First-principles data

| Crystal | Symmetry | Case | Functional | Result |
|---|---|---|---|---|
| La2Li3AlSn4 | P-4m2 | - | DFT (r2SCAN) | density of states N(E) averaged over approximately EF ± 0.2 eV 0.099 states/eV per atom |
| TaS2 | R-3m | +3.6% uniaxial strain along [11-20], other dimensions held | vdW-DF | density of states N(E) averaged over approximately EF ± 0.2 eV 0.589 states/eV per atom |
| IrPtNi3Al5 | P4mm | - | WC | density of states N(E) averaged over approximately EF ± 0.2 eV 0.341 states/eV per atom |
| MnPtNi2 | P4/mmm | - | WC | density of states N(E) averaged over approximately EF ± 0.2 eV 1.100 states/eV per atom; ⟨vF⟩ 2.674 10⁵ m/s; spin polarization ratio near the Fermi energy 19.59 %; largest on-site spin moment 3.164 μB; E_MCA (positive: easy axis, negative: easy plane) 0.578 meV/atom; volumetric magnetocrystalline anisotropy Kmc (positive for easy axis, negative for easy plane) 7.658 MJ/m³ |